amorphous InGaZnO4 generated with a cooling rate of 3 K/ps, Ga atom (bonded to 4 O; 3.83 Å from the defect) at interstitial H (charge -1; as H on metal; nearest metals Ga at 1.7 Å, Zn at 1.8 Å, Ga at 2.5 Å, In at 2.9 Å and In at 3.2 Å); r2SCAN (remark: such values missed their lab check; a learned potential made the glass; usually not the lowest form at this charge); quadrupole coupling C_Q of ⁷¹Ga 10.9 MHz; field-gradient asymmetry η 0.67